{"compound": "V_O near the orthorhombic Hf0.5Zr0.5O2(100)/amorphous SiO2 interface", "system": "d = 0.4 Å from interface 2 into the orthorhombic Hf0.5Zr0.5O2 layer, nearest neighbours 1 Hf, 1 Zr", "method": "r2SCAN meta-GGA", "remark": "one site in one model; shallow levels aren't counted", "thermodynamically stable charge state at EF = E_VBM of orthorhombic Hf0.5Zr0.5O2 [e]": 2, "stable charge q for EF at the CBM of orthorhombic Hf0.5Zr0.5O2 [e]": 0.00}